| crystal | system | functional | remark | net spin magnetic moment in charge state 0 [μ_B] | Hirshfeld spin on the main spin-bearing atom, C, q = 0 [μ_B] |
|---|---|---|---|---|---|
| Si vacancy with added 3 H near the interface of SiO2 on the polar faces of 4H-SiC | 0.7 Å from the SiO$_{2}$/4H-SiC(0001) Si-face interface (interface 1), on the 4H-SiC side | HSE06 | one site in one model | 1 | 0.59 |